First-principles data

PtAl2 intermetallic (Fm-3m, cubic), fluorite structure, uniaxial compression along [110], other stress components relaxed
functional: r2SCAN
Al–Al distance for the most elongated neighbor pair under 0% compressive strain: 2.949 Å
Al–Al distance for the most elongated neighbor pair under 0.8% compressive strain: 2.979 Å
Al–Al distance for the most elongated neighbor pair under 2% compressive strain: 3.027 Å
Al–Al distance for the most elongated neighbor pair under 4% compressive strain: 3.121 Å
Al–Al distance for the most elongated neighbor pair under 5% compressive strain: 3.172 Å